Computed values

Within r²SCAN+rVV10, SiCl<sub>2</sub> adsorbed on Cl-terminated Si(100)-(2×1) with one Cl per dimer atom (not dissociated, surface concentration 0.85E14 cm-2) (remark: at best metastable, as a reacted form is lower in r2SCAN+rVV10) is found to have a min. nonbonded d(Si···Cl), Si in adsorbate, Cl in surface of 3.21 Å and a largest adsorption-induced change in Si-Cl bond length of 0.012 Å.
SiF<sub>4</sub> on chlorinated monoclinic HfO<sub>2</sub>(-111) with 2.3 singly coordinated (terminal) and 6.9 bridging Cl per nm² (not dissociated, surface concentration 0.76E14 cm-2) was studied in r²SCAN+rVV10, where its min. nonbonded d(Si···Cl), Si in adsorbate, Cl in surface equals 3.51 Å and its largest adsorption-induced change in Si-F bond length equals 0.007 Å.